{"compound": "TiW2CrN4", "space_group": "P3m1", "system": "ε_biax = -1.2% in the (0001) plane", "method": "r2SCAN meta-GGA", "strain along the (0001) plane normal [%]": 0.532}
{"compound": "Eu3SnZnTe5", "space_group": "R3m", "system": "ε_biax = -1.5% in the (0001) plane", "method": "GGA-PBEsol", "strain along the (0001) plane normal [%]": 1.521}
{"compound": "MoIr3", "space_group": "P63/mmc", "system": "ε_biax = -1.5% in the (0001) plane", "method": "r2SCAN meta-GGA", "strain along the (0001) plane normal [%]": 0.945}
{"compound": "TaNb6WC4", "space_group": "P3m1", "system": "ε_biax = +1% in the (0001) plane", "method": "r2SCAN meta-GGA", "strain along the (0001) plane normal [%]": -0.582}
{"compound": "LaNiAl", "space_group": "P-62m", "system": "ε_biax = +2.4% in the (0001) plane", "method": "r2SCAN meta-GGA", "strain along the (0001) plane normal [%]": -2.910}
{"compound": "In2AlP2As", "space_group": "P3m1", "system": "ε_biax = -0.8% in the (0001) plane", "method": "HSE06 hybrid DFT", "strain along the (0001) plane normal [%]": 0.436}
{"compound": "NaLiGeTeO6", "space_group": "R3", "system": "-2% biaxial strain in the (0001) plane", "method": "HSE06 hybrid DFT", "strain along the (0001) plane normal [%]": 0.928}
{"compound": "PbTaNbV2O11", "space_group": "R3m", "system": "ε_biax = +1% in the (0001) plane", "method": "r2SCAN meta-GGA", "strain along the (0001) plane normal [%]": -0.825}
{"compound": "Zr4HfSiN2", "space_group": "P-6m2", "system": "ε_biax = +1.2% in the (0001) plane", "method": "r2SCAN meta-GGA", "strain along the (0001) plane normal [%]": -0.805}
{"compound": "GeSi4C2", "space_group": "R3m", "system": "+1% biaxial strain in the (0001) plane", "method": "r2SCAN meta-GGA", "strain along the (0001) plane normal [%]": -0.492}
{"compound": "HfZrSe2Te2", "space_group": "P-3m1", "system": "-0.5% biaxial strain in the (0001) plane", "method": "r²SCAN+D3(BJ)", "strain along the (0001) plane normal [%]": 0.289}
{"compound": "NbCr3Al2C2", "space_group": "P3m1", "system": "ε_biax = -3% in the (0001) plane", "method": "r2SCAN meta-GGA", "strain along the (0001) plane normal [%]": 2.015}